According to r2SCAN+U, harmonic, 2H-NiBaO3 (at: M) has a lowest optical phonon at Γ (negative if imaginary) by r2SCAN+U of 33 cm⁻¹, a highest phonon at Γ without the LO shift by r2SCAN+U of 647 cm⁻¹, a lowest phonon among the waves that double the cell (negative if imaginary) by r2SCAN+U of -18 cm⁻¹, a most imaginary phonon (negative, or 0 if there is none) by r2SCAN+U of -21 cm⁻¹, a top of the phonon spectrum by r2SCAN+U of 668 cm⁻¹ and a lowest phonon at M (negative if imaginary) by r2SCAN+U of -18 cm⁻¹.

According to r2SCAN+U, harmonic, BaNiTeO6 in P312 has a lowest optical phonon at Γ (negative if imaginary) by r2SCAN+U of 93 cm⁻¹, a highest phonon at Γ without the LO shift by r2SCAN+U of 696 cm⁻¹, a lowest phonon among the waves that double the cell (negative if imaginary) by r2SCAN+U of 56 cm⁻¹, a most imaginary phonon (negative, or 0 if there is none) by r2SCAN+U of 0 cm⁻¹, a top of the phonon spectrum by r2SCAN+U of 708 cm⁻¹ and a mean phonon frequency by r2SCAN+U of 389 cm⁻¹.

According to r2SCAN+U, harmonic, InV3O9 in C2/c has a lowest optical phonon at Γ (negative if imaginary) by r2SCAN+U of 30 cm⁻¹, a highest phonon at Γ without the LO shift by r2SCAN+U of 1034 cm⁻¹, a lowest phonon among the waves that double the cell (negative if imaginary) by r2SCAN+U of 15 cm⁻¹ and a top of the phonon spectrum by r2SCAN+U of 1044 cm⁻¹.

According to harmonic phonons (r2SCAN+U, with PBEsol+U's Born charges), TiMnBa4O8 in Cmmm, orthorhombic has a lowest optical phonon at Γ (negative if imaginary) by r2SCAN+U of 84 cm⁻¹, a highest phonon at Γ without the LO shift by r2SCAN+U of 692 cm⁻¹, a lowest phonon among the waves that double the cell (negative if imaginary) by r2SCAN+U of 47 cm⁻¹, a most imaginary phonon (negative, or 0 if there is none) by r2SCAN+U of 0 cm⁻¹, a top of the phonon spectrum by r2SCAN+U of 693 cm⁻¹ and a mean phonon frequency by r2SCAN+U of 283 cm⁻¹.